{"formula": "amorphous Al2O3 with 7.2 OH per nm²", "case": "MoCl5 adsorbed on a full inhibitor layer of trimethoxy(phenyl)silane (bound by SiPh(OMe)3 + H* → SiC8H11O2* + CH4O; 1.8 per nm²), less one molecule per cell,, 1.11 nm² cell", "xc": "r2SCAN+rVV10", "remark": "one patch of a glass that a learned potential made; the slab has a lower form", "nearest-neighbour distance from the molecule's Cl to surface Al [Å]": 2.65, "nearest-neighbour distance from the molecule's Mo to surface O [Å]": 2.15, "height of the precursor Mo atom above the topmost heavy atom of the undisturbed layer [Å]": -0.5, "sum of the Bader net atomic charges over the adsorbed molecule [e]": -0.17}